Calculated properties

Calculations on the gas-phase dissociative electron attachment e⁻ + InCl2(NMe3) → InCl(NMe3) + Cl⁻ with CCSD(T)//ωB97X-D3(BJ) (remark: not checked against measurements) yield a reaction threshold energy from thermochemistry at 0 K of -1.16 eV. Calculations on the gas-phase dissociative ionization e⁻ + CF3CHFCF3 → CF3CHCF3 + F⁺ + 2 e⁻ (parent molecule: 1,1,1,2,3,3,3-heptafluoropropane) with CCSD(T)//ωB97X-D3(BJ) yield a reaction threshold energy from thermochemistry at 0 K of 21.98 eV.